Calculated properties

crystal; space group; system; method; remark; result; lab value
Ni1 S2 Se2 Ti2; Cm, no. 8; -2% [100] uniaxial strain; DFT (PBEsol); -; "lattice parameter a 12.56 Å; lattice constant b 3.434 Å; c 5.918 Å; volumetric mass density 5.487 g/cm3; average nearest-neighbour interatomic distance 2.381 Å; min. S–1NN distance 2.285 Å"; -
As3 Fe2 Mn3 Ru1; Amm2, no. 38; +1.6% strain along [100], no Poisson relaxation; DFT (PBE); -; "average DOS within approximately ±0.2 eV of the Fermi level 0.446 states/eV per atom; spin polarisation near the Fermi level -41.53 %; maximum site-projected spin moment 3.192 μB; strain energy E_s 2.050 meV atom⁻¹; uniaxial stress (tension positive) 3.150 GPa"; -
CsCl-type LiAg; -; -; DFT (PBEsol); doubtful; average band velocity magnitude at E_F 8.735 10⁵ m/s; -
Co1 Ni2 Sn6; I4/mmm, no. 139; -; DFT (PBE); doubtful: it includes the strain energy of another functional's geometry; formation energy from the elements -0.01 eV/atom; -
C1 Ge9; Cm, no. 8; (010) in-plane biaxial strain of +3%; PET-MAD-S 1.6 (machine-learned potential); -; volume 21.2 Å^3/atom; -
ordered Ga0.75Al0.25N; P3m1, no. 156; at 5 GPa; DFT-LDA; -; calculated VBM–CBM gap 2.65 eV; Ga0.75Al0.25N (alloy): optical gap = 4.2 eV (film, nanostructure, 10 K, approximate absorption edge, waveguide layer in GaN quantum dot heterostructure, photoluminescence excitation)
Hf1 N4 Ta1 Zr2; P4mm, no. 99; in the HfZr2VN4 lattice; BLYP; -; average DOS within approximately ±0.2 eV of the Fermi level 0.341 states/eV per atom; -
Ge7 Si4 Sn1; P3m1, no. 156; ε_biax = +3% in the (0001) plane, all other strains zero; GFN1-xTB (tight binding); -; "strain energy E_s 19.69 meV atom⁻¹; mean in-plane normal stress in the tension-positive convention 4.006 GPa"; -